Computed values

* TiTaAl2 (P4/mmm): DFT (PBE) a 2.837 angstrom, unit-cell edge length c 8.225 angstrom, ρ 7.092 g/cc, avg. NN distance rNN 2.837 angstrom
* hexagonal NbSiC₂ (P6₃mc): LAK DOS near EF (about ±0.2 eV) 0.407 states/eV per atom
* rhombohedral AgBiAsI (R3m): r2SCAN+D4 volume per atom 28.4 Å3/atom
* AlB5N3P3 (Amm2), at 3 GPa: PBE+D3(BJ) distance from P to its farthest first-shell neighbor 1.897 angstrom, (V − V0)/V0 -5.861 %
* cubic CsPbBr₃, (111) biaxial strain, ε = +3%: HSE06@PBE computed direct band gap 1.898 eV
* Al4As3P (P-43m): PBE+D3(BJ) lowest q = 0 optical phonon frequency ν_opt (minus sign if imaginary) 96.77 1/cm
* trigonal Hg₄Se₃Te (P3m1): DFT (PBEsol) elastic stiffness constant C44 11.42 GPa, Poisson's ratio νH in the Hill approximation 0.373, aggregate compressional wave velocity VP 2.866 km s⁻¹, vt (polycrystal) 1.291 km s⁻¹, θD from elastic constants 139.1 K
* cubic Y₂O₃: r2SCAN meta-GGA (remark: doubtful) hole effective mass (harmonic mean over directions) 4.448 m₀